First-principles data

Mg8AuAl2 in #71 / HSE06 (remark: doubtful: it includes the strain energy of another functional's geometry) / formation enthalpy -0.12 eV/atom
La3V2N6 in #139 / r2SCAN+SOC (remark: doubtful: it includes the strain energy of another functional's geometry) / formation enthalpy -1.54 eV/atom
ordered Sn0.5Ge0.5Te in #63 / mBEEF (remark: doubtful: it includes the strain energy of another functional's geometry) / formation enthalpy -0.04 eV/atom
Ba2RhNi2 in #166 / PET-OMat-S (machine-learned potential) / formation enthalpy -0.10 eV/atom
Mg3Y3CuZn2 in #189 / PET-OMat-S (machine-learned potential) / formation enthalpy -0.28 eV/atom
Ca2Zn2SiGe in P-6m2 / LDA (remark: doubtful: it includes the strain energy of another functional's geometry) / formation enthalpy -0.54 eV/atom
Sc3Ga5N8 in I-4m2 / HSE06 / formation enthalpy -0.96 eV/atom
CaMg3 in #194 / PET-OMAD-S (machine-learned potential) / formation enthalpy -0.06 eV/atom